DFT results

Within PET-MAD-S 1.6 (machine-learned potential), orthorhombic Nb6WMo5 (Immm) is found to have a min. optical phonon freq. at Γ (imag. as negative) of 106.7 1/cm.

tetragonal Hf4IrAu (P4/mmm) was studied in DFT (r2SCAN), where its a-axis lattice constant equals 3.240 Å, its lattice parameter c equals 11.16 Å, its calculated density equals 15.64 g/cm³, its average nearest-neighbor distance equals 2.897 Å and its min. internuclear distance equals 2.830 Å.

Within HISS, trigonal CsFeGaF6 (P312) is found to have a magnetization M of 0.44 μ_B/atom.

orthorhombic Ti5Ga2Sn (Fmmm) was studied in hybrid DFT (HSE06), where its electronic density of states near the Fermi level (within about 0.4 eV) equals 0.842 states/eV per atom.

Within DFT (r2SCAN), the point defect Bi_Si in cubic Hf3SiO8 (P-43m) (1 in 4) is found to have a computed largest gap near EF of 2.257 eV and a computed E_LUMO − E_HOMO of 0.474 eV.

Within DFT-PBEsol, the point defect Ti_Zn^0 in orthorhombic Ti4ZnN2 (Cmcm) (42-atom cell) is found to have an electronic density of states near the Fermi level (within about 0.4 eV) of 0.519 states/eV per atom.

Ba2ScO4 (I4/mmm) was studied in DFT-PBEsol, where its enthalpy of formation equals -2.84 eV atom⁻¹.

Zr3TiSe2Te6 (P2/m) was studied in r2SCAN+D3(BJ), where its electronic density of states near the Fermi level (within about 0.4 eV) equals 0.293 states/eV per atom.

Within r2SCAN+rVV10, Cd substituting for Li (site 1 of 3) in Li5ReO6 (C2/m) (1 in 20) is found to have a M_tot per cell of 1 μB and a largest atomic spin magnetic moment of 0.247 μB.

Within DFT (r2SCAN), Si substituting for Zn in stannite Cu2ZnGeS4 (I-42m) (1 in 4) is found to have an a-axis lattice constant of 5.341 Å, a lattice parameter c of 10.52 Å, a mean dopant–neighbour distance over the 4 closest atoms of 2.142 Å and a relative change in mean atomic volume of 1.276 %.

A (110)-oriented surface of tetragonal VWSn (I4/mmm) (8.9 Å film) was studied in hybrid DFT (HSE06) (remark: doubtful), where its WF equals 4.74 eV.

Within DFT-PBEsol, Se substituting for S (site 1 of 2) in BaTi4S8 (R-3m) (3.12% Se) is found to have an electronic density of states near the Fermi level (within about 0.4 eV) of 0.464 states/eV per atom.